| Crystal | Space group | Theory | Remark | Result |
|---|---|---|---|---|
| KTl3Co2Cl8 | No. 164 | r2SCAN+U+rVV10 | - | net spin moment 0.00 μ_B/atom |
| Bi2ScO4F | No. 123 | DFT (r2SCAN) | - | ab-plane effective electron mass 0.28 m_e; electron effective mass along the c axis 0.30 m_e |
| CoO2 | No. 60 | r2SCAN+U | - | minimum cobalt–oxygen bond distance d_min 1.85 Å |
| CaHfNi4Si4 | No. 123 | DFT (r2SCAN) | - | elastic modulus c11 239 GPa; elastic modulus c12 71.0 GPa; elastic modulus c13 116 GPa; elastic modulus c33 217 GPa; elastic modulus c44 89.2 GPa; elastic modulus c66 55.5 GPa |
| Cd3In2S6 | No. 146 | r2SCAN+rVV10 | - | formation enthalpy -0.75 eV atom⁻¹ |
| Ta5W4 | I4/mmm | DFT (r2SCAN) | metallic, and in good metals electrons carry most of the heat | B/G 3.61; longitudinal sound velocity 4.37 km/s; vt 1.96 km/s; Debye sound velocity vD 2.22 km/s; Debye temperature (ΘD) 257 K; amorphous limit of the lattice thermal conductivity 0.70 W/m·K |
| Hf2BBi | P63/mmc | DFT (r2SCAN) | - | formation enthalpy -0.56 eV atom⁻¹ |
| LaCe2YS4 | No. 10 | DFT (r2SCAN) | - | formation enthalpy -2.34 eV atom⁻¹ |